Simulation summary

KBe2B3O7 [C2/c] by r²SCAN => Vzz(K) 2.11 ×10²¹ V/m², asymmetry parameter of the electric field gradient at K 0.22, K quadrupolar coupling constant CQ (absolute value) 3.07 MHz, highest pure quadrupole resonance frequency of potassium 1.55 MHz, Vzz(Be) -0.33 ×10²¹ V/m², asymmetry parameter of the electric field gradient at Be 0.24
BaMg2In2 [I4/mmm] by r²SCAN => Vzz(Ba) 5.52 ×10²¹ V/m², asymmetry parameter of the electric field gradient at Ba 0.00, Ba quadrupolar coupling constant CQ (absolute value) 31.5 MHz, highest pure quadrupole resonance frequency of barium 15.7 MHz, Vzz(Mg) -0.31 ×10²¹ V/m², asymmetry parameter of the electric field gradient at Mg 0.00
C2H4N4O3S [P21/c] by r²SCAN+rVV10 => Vzz(S) 18.3 ×10²¹ V/m², asymmetry parameter of the electric field gradient at S 0.68, S quadrupolar coupling constant CQ (absolute value) 30.7 MHz, highest pure quadrupole resonance frequency of sulfur 16.5 MHz
NbZn2 [P63/mmc] by r²SCAN => Vzz(Nb) -0.59 ×10²¹ V/m², asymmetry parameter of the electric field gradient at Nb 0.00, Nb quadrupolar coupling constant CQ (absolute value) 4.56 MHz, highest pure quadrupole resonance frequency of niobium 0.760 MHz